Simulation summary

* Co3Pt7Ga2 (P-3m1, No. 164): r2SCAN maximum on-site magnetic moment 2.08 μB, magnetization 0.00 T, spin polarization ratio at the Fermi energy (absolute value) 0.00 %, FM stabilisation energy against the most favourable competing order -17 meV per magnetic atom
* Li2CaC3 (I4/mmm, No. 139): r2SCAN ρ_calc 2.18 g/cm^3, formation energy with respect to competing phases -15 meV per atom, cohesive energy 4.87 eV/atom
* LiIr4Bi12 (Im-3), (301) surface: r²SCAN+rVV10 (remark: perhaps lowered by a distortion) surface energy γ 0.96 J m-2
* Cs2TeBr2F4 (P-1, No. 2): derived from HSE06, and from the study of self-trapping (r²SCAN, with the carrier's self-interaction removed) calculated energy gap minus the level depth of the self-trapped hole polaron 1.68 eV